Calculated properties

When the aqueous half-reaction [MoOF3(OH)(H2O)]⁻ + e⁻ ⇌ [MoF3(OH)3]²⁻ is calculated with PBE0-D3(BJ)/SMD//B3LYP-D4 with 12 explicit outer waters (remark: the method's mean absolute error on like measurements is 0.19 V; a species may have a lower form), the standard potential E° vs. SHE is -0.55 V. When a (100)-oriented orthorhombic Si1 Ti1 surface (Pnma) (outer planes as cut: Si/Ti/Ti/Si at depths of 0.0/0.9/1.8/2.7 Å, axes: 6.5 × 3.6 × 5.0 Å) is calculated with RPBE//rev-vdW-DF2 (remark: not checked against measurements), the surface energy is 2.40 J/m2. We ran RPBE//rev-vdW-DF2 on the reaction 11 Al(CH3CH(CH2)CH3)3(g) + 2 Rh(C2H4)2Cp(g) → Rh2Al9(s) + 2 AlCp(g) + 33 CH3C(CH2)CH3(g) + 4 C2H4(g) + 33/2 H2(g) (remark: this method missed its lab check, putting depositions too far uphill) and found that its electronic reaction energy ΔEr is 11.18 eV, its reaction free energy at 200 °C with each gas at 1 bar is -23.68 eV, its reaction free energy at 300 °C with each gas at 1 bar is -29.89 eV and its reaction free energy at 400 °C with each gas at 1 bar is -36.12 eV. We ran optB88-vdW//rev-vdW-DF2 on C2H2 adsorbed on the (110) facet of Al3Ta with Al as the terminating layer (remark: the same calculation in rev-vdW-DF2 missed its lab check) and found that its E_ads (negative if bound) is -1.75 eV and its formation energy with CH4(g) and H2(g) as reference states is 2.68 eV. We ran HSE06 (relaxed in HSE06) on hydrogen interstitial in low-density a-InGaZnO4 with a density of 4.75 g cm⁻³ (number of atoms: 168, sample index: 4, Fermi level: CBM, reference: ½H2) (remark: a learned potential made the glass; not checked against measurements) and found that its E_f at the most stable site (q = +1) is -0.95 eV, its E_form at the most stable site (q = -1, hydride only for q = -1) is -0.17 eV and its minimum formation energy across sites in the -1 charge state (O–H configuration with two electrons trapped nearby) is -0.60 eV. We ran DFT-PBEsol on B_i migration in 4H-SiC (path: the lowest for long-range travel within one plane, charge +3) (remark: a rival form or path lies close; not checked against measurements) and found that its activation volume for migration (positive when the barrier increases with pressure) is 3.4 Å3, its ∂Em/∂ε_biax in the (001) plane, tensile strain positive is -47 meV/%, its (∂Em/∂ε)_min over orientations, uniaxial stress along [100], tension positive is -43 meV/% and its max. dE_m/dε over orientations (uniaxial stress ∥ [100], tensile ε > 0) is 30 meV/%. When the gas-phase dissociative electron attachment e⁻ + HfMe2 → HfMe⁻ + CH3 is calculated with PBE0-D3(BJ)//ωB97X-D3(BJ) (remark: not checked against measurements; the spin-orbit correction may lower a closed shell slightly too much), the Eth (thermochemical, 0 K) is 2.85 eV. When Ir(CH2CHCH2)(CO)* → Ir(CH2CHCH2)* + CO* on Ir(211) is calculated with RPBE//rev-vdW-DF2 (remark: this method puts whole depositions too far uphill), the reaction energy relative to isolated adsorbed species, without coadsorbate interactions is -0.40 eV. We ran transition-state theory on rev-vdW-DF2//r2SCAN+rVV10 on the reaction [C2H2N3]* + Ru(tmm)(CO)3 → [C2H2N3]Ru(tmm)(CO)2* + CO (Ru(tmm)(CO)3 = tricarbonyl(trimethylenemethane)ruthenium) at a full inhibitor layer of 1,2,4-triazole (bound by triazole + OH* → C2H2N3* + H2O; 3.4 per nm²) on a-SiO2 with a surface OH coverage of 4.1 per nm² (surface cell area 1.45 nm², p = 10 Pa) (remark: not checked against measurements; an unconfirmed saddle; one patch of a glass that a learned potential made; the slab has a lower form; with estimated vibrations) and found that its log10 of the site-normalized net reaction rate in s⁻¹ at 150 °C, with competing channels neglected is -17.2, its log10 of the site-normalized net reaction rate in s⁻¹ at 250 °C, with competing channels neglected is -14.3 and its log10 of the site-normalized net reaction rate in s⁻¹ at 350 °C, with competing channels neglected is -12.2. We ran HSE06-D3(BJ)//r2SCAN+rVV10 on the reaction SiHCl3(g) → SiCl3* + H* (dissociative adsorption) at neighbouring atoms of two dimers in one row (bare Si and bare Si) on hydrogen-passivated (2×1) reconstruction of the silicon (001) surface, outside the reaction site (cell cross-section 2.36 nm² parallel to the surface) (remark: not checked against measurements) and found that its ΔE_ads before reaction (negative if bound) is -0.54 eV and its energy change on going from the separated reactants to the product is -2.87 eV. We ran harmonic transition-state theory on RPBE//rev-vdW-DF2 on MoOCl3* + AlH2* → AlH2Cl* + MoOCl2* on Mo(110) (remark: only an estimate, as no saddle converged; further bonds break past the saddle) and found that its log10 of the forward reaction rate per site in s⁻¹ at unit coverages and 200 °C is 0.0, its log10 of the forward reaction rate per site in s⁻¹ at unit coverages and 300 °C is 2.1, its log10 of the forward reaction rate per site in s⁻¹ at unit coverages and 400 °C is 3.6 and its log10 kb (s⁻¹ per site, unit coverages) at 300 °C is -3.5. When gaseous SiI(OMe) (name: iodo(methoxo)silicon) is calculated with ωB97M-V without VV10//ωB97X-D3(BJ), the μ_tot is 2.04 D. When Al(NMe2)3 adsorbed on β-Si3N4(0001) with 6.0 NH2 and 6.0 NH per nm² (0.67 intact molecules per nm²) is calculated with r2SCAN+rVV10 (remark: not checked against measurements; counts from the monomer, though the vapour can be largely dimers), the adsorption energy E_ads (negative = exothermic) is -1.39 eV. When a C atom (in a molecule with no bond to the surface; bonded to O and 2 C; one of 2 alike) of intact adsorbed acetylacetone (enol) on hydroxylated α-Al2O3(0001), with 15.3 bridging OH per nm² (coverage 0.73 per nm²) is calculated with HSE06 ΔSCF on r2SCAN+rVV10 geometries (remark: not checked against measurements; less sure, as electrons probably drifted into a level that the hole pulls down), the C 1s BE relative to C coordinated to O and 2 C in acetylacetone vapor (1.25, 1.43 and 1.50 Å from the adjacent heavy atoms) is -0.86 eV. We ran DFT-r2SCAN on a Si substitutional on Zr paired with an interstitial H atom (Si_Zr–H_i) in m-ZrO2 (charge +1, C1 symmetry, local vibrational mode: the 3rd highest of 6, mainly a stretch of O-Si) and found that its modal KE fraction (O neighbour, 1.62 Å from defect Si) is 0.51, its KE(defect Si)/KE(mode) is 0.35 and its modal KE fraction (O neighbour, 1.64 Å from defect Si) is 0.07. When gaseous GeH2(OH)2 (name: dihydroxygermane) is calculated with ωB97M-V//ωB97X-D3(BJ) (remark: not checked against measurements), the VIE is 11.36 eV and the adiabatic ionization energy (AIE) is 10.57 eV. We ran r2SCAN+rVV10//rev-vdW-DF2 on the TaCl5 + SiCl3 → TaCl4 + SiCl4 reaction with all species adsorbed on Si-terminated TaSi2(10-12) (remark: the same calculation in rev-vdW-DF2 missed its lab check; the surface itself rearranges; the barrier may be far too high, as the path may not begin at the reactant's lowest pose; further bonds break past the saddle) and found that its activation barrier from reactants adsorbed at infinite separation is 1.64 eV. We ran RPBE on rescaled rev-vdW-DF2 geometries on O in place of one Rh atom 3.3 Å below the Si-terminated MnP-type RhSi(011) surface (axes b < a < c, O relaxes off the site) (remark: the same calculation in rev-vdW-DF2 missed its lab check on pure metals) and found that its reaction energy for substituting O for Rh, consuming H2O(g) and releasing H2(g) and Rh(s) is 2.94 eV. When the DMATMS/W(110) adsorption system with a bare substrate surface (0.88 intact molecules per nm²) is calculated with r2SCAN+rVV10, the deformation energy of the surface is 0.14 eV, the E(adsorbate in adsorbed geometry) − E(relaxed free adsorbate) is 0.37 eV, the ΔE_int of the deformed adsorbate and slab is -1.89 eV and the non-local van der Waals contribution to the adsorption energy is -0.75 eV. When orthorhombic Cu1 Mg2 (Fddd) (a shortest, b intermediate, c longest) is calculated with r2SCAN + Boltzmann transport (remark: this method missed its lab check), the ρph along the a axis at 295 K is 5.26 uOhm cm, the electron-phonon resistivity at 295 K along [010] is 6.65 uOhm cm, the phonon-limited electrical resistivity along c at 295 K is 7.38 uOhm cm and the average electrical resistivity over crystal directions at 295 K, phonon scattering only is 6.30 uOhm cm. We ran r2SCAN with a full core hole on an O atom (neighbours In at 2.09 Å (which has 5 O), In at 2.11 Å (6 O), In at 2.14 Å (6 O)) in In-Ga-Zn oxide (amorphous, 3:1:1 metal atomic ratio) (defect-free, melt-quenched sample 4, broadened by 1 eV, energy scale aligned to the experimental peak of ZnO) (remark: not checked against measurements; a learned potential made the glass) and found that its O K-edge XAS peak cross-section (1st of 2 peaks) is 0.96 Mb and its cross section at the 2nd of 2 maxima in the O K-edge NEXAFS is 0.96 Mb. When a single gas-phase pair of neutral Cl and Hf atoms (lowest-energy state found, with respect to the isolated atoms) is calculated with scalar-relativistic r2SCAN (remark: not checked against measurements), the interaction energy at a separation of 0.7 Å is 533.4 eV, the interaction energy at a separation of 0.8 Å is 327.7 eV and the interaction energy at a separation of 0.9 Å is 204.1 eV. We ran DFT-r2SCAN on an O atom (bonded to 3 In and 1 Zn; 3.48 Å from the defect) at an O vacancy holding two H (charge 0; as two H on metals; the missing O was bonded to 2 In and 2 Zn; nearest metals In at 2.2 Å, In at 2.2 Å, Zn at 2.6 Å, Zn at 3.1 Å and In at 3.7 Å) in In-Ga-Zn oxide (amorphous, 2:1:2 metal atomic ratio) (remark: not checked against measurements; a learned potential made the glass; with the core hole its sign may differ) and found that its initial-state contribution to the O 1s binding energy shift from the average over O atoms in the defect-free film is 0.30 eV and its defect-induced initial-state shift in the O 1s binding energy of the same atom is 0.06 eV. We ran r2SCAN+rVV10 on NH2(ads) on a-HfO2, OH site density 6.7 /nm² (0.84 intact molecules per nm²) (remark: not checked against measurements; one small patch, and a learned potential made the glass; at best metastable, as a reacted form is lower in r2SCAN+rVV10) and found that its adsorption energy E_ads (negative = exothermic) is -0.99 eV. When P on O's site in cubic SrTiO3 (Pm-3m) is calculated with r2SCAN with HSE06 band edges (remark: such peaks were too low in GaN; this method missed its lab check on levels), the emission peak energy for radiative hole capture in charge state -1 is 1.54 eV. When a Zn atom (bonded to 2 C, and to O of the surface) of intact adsorbed ZnEt2 on clean (100) surface of MgO (adsorbate coverage of 0.71 per nm²) is calculated with PBEsol ΔSCF on r2SCAN+rVV10 geometries (remark: its lab check passed, but had no case like this; its calibration, in a metal, may not carry over), the Zn 2p3/2 BE (vs. E_vac of the adsorbate-free surface, one-point calibration to experiment) is 1026.16 eV. We ran ωB97M-V/SMD//B3LYP-D4 on aqueous Si-O scission with F⁻ as the etching species (Si(OSiH3)(OH)F-OSiH3 cluster for SiO2) (extra explicit waters: 3, etchant: 1 M, mechanism: associative) (remark: this method missed its lab check; the change with temperature is unreliable) and found that its Gibbs energy of activation at 80 °C taken as the largest increase from the reactants or any preceding minimum is 82.0 kJ mol⁻¹ and its per-bond log10 TST rate (rate in s⁻¹) for 1 M etchant at T = 80 °C is 0.7. We ran DFT-PBEsol on Sn at the (11-21)[1-100] symmetric tilt grain boundary in hcp Ru (one solute atom per 0.84 nm²) (remark: the same calculation in r2SCAN missed its lab check) and found that its E_seg,min (from a bulk Ru substitutional site, negative if bound) is -0.55 eV. We ran ωB97M-V//PBE0-D3(BJ) on gaseous HfEt3 and found that its ground-state multiplicity is 2. We ran ωB97M-V//ωB97X-D3(BJ) on the gas-phase dissociation Me2S⁺ → CH3SCH2 + H⁺ (parent molecule: dimethyl sulfide) (remark: not checked against measurements) and found that its 0 K dissociation energy is 8.83 eV. When the first transition state in the aqueous cleavage of the Si-O bond of Si(OCH3)2(CH2OC(O)(C(CH3)(=CH2)))-OCH3 by OH⁻ (3 further explicit waters, etchant at 1 mol/L, associative path; at this point: Si-O forms) is calculated with B3LYP-D4/C-PCM, the Si–O_LG distance (LG: leaving group) is 1.652 angstrom, the magnitude of the imaginary vibrational frequency is 77 cm-1, the length of the partially formed Si-O bond is 2.630 angstrom and the entering group–reaction centre–leaving group angle is 79 °. We ran ωB97X-D3(BJ) on a gas-phase ligand-exchange intermediate (reactants TaCl5 + AlH3, products TaHCl4 + AlH2Cl) (spin singlet, original and newly formed bonds coexisting) and found that its d(Al–Cl) for the bond formed by the reaction is 2.25 angstrom and its Al-Cl Mayer bond order (bond formed by the reaction) is 0.69.